Calculated properties

formula; system; method; remark; result
the gas-phase ligand exchange GaH(CH3)2 + SiH4 → GaH2(CH3) + SiH3CH3; -; PBE0-D3(BJ)//ωB97X-D3(BJ); not checked against measurements; singlet TS enthalpy relative to isolated reactants (T = 298 K) 99.6 kJ mol⁻¹
the gas-phase ligand exchange WH3(O)F + SiH4 → WH4(O) + SiH3F; -; PBE0-D3(BJ)//ωB97X-D3(BJ) (ωB97X-V for some structures); "not checked against measurements; the saddle lies below the separated products"; singlet TS enthalpy relative to isolated reactants (T = 298 K) 47.2 kJ mol⁻¹
vapor-phase GeH2 insertion into a bond of GeCl4 producing GeH2ClGeCl3; -; CCSD(T)//ωB97X-D3(BJ); "the same calculation in ωB97M-V missed its lab check on activation energies; its basis overbinds saddles with such heavy atoms, so the barrier is probably too low"; singlet TS enthalpy relative to isolated reactants (T = 298 K) -2.7 kJ mol⁻¹
the gas-phase ligand exchange MoO2Br2 + Ga(CH3)3 → MoO2(CH3)Br + Ga(CH3)2Br; -; PBE0-D3(BJ)//ωB97X-D3(BJ); not checked against measurements; singlet TS enthalpy relative to isolated reactants (T = 298 K) -2.5 kJ mol⁻¹
gas-phase abstraction Rh(acac)(cod) + CH3 → Rh(cyclo[CH2CH2CHCHCH2CHCHCH])(acac) + CH4; acac: acetylacetonate, cod: 1,5-cyclooctadiene; r2SCAN-D4//ωB97X-D3(BJ); the same calculation in ωB97M-V missed its lab check on activation energies; enthalpic barrier at 298 K from infinitely separated reactants along the doublet reaction path 15.3 kJ mol⁻¹
gas-phase ligand-exchange reaction SiCl(CH3)3 + GeH4 → SiH(CH3)3 + GeH3Cl; -; PW6B95-D3(BJ)//ωB97X-D3(BJ); not checked against measurements; singlet TS enthalpy relative to isolated reactants (T = 298 K) 199.9 kJ mol⁻¹
ReCl4 + CH3Cl abstraction channel of the gas-phase ReCl5 + CH3 reaction; -; PW6B95-D3(BJ)//ωB97X-D3(BJ); "the same calculation in ωB97M-V missed its lab check on activation energies; strong spin-orbit coupling is left out"; enthalpy of activation at 298 K relative to the separated reactants on the quartet path -3.2 kJ mol⁻¹
protolytic elimination of HCl from SiH2Cl2 + CH3C(O)OH to form SiH2ClOC(CH3)(O) in the gas phase; -; ωB97M-V//ωB97X-D3(BJ); this method missed its lab check on activation energies; singlet TS enthalpy relative to isolated reactants (T = 298 K) 46.3 kJ mol⁻¹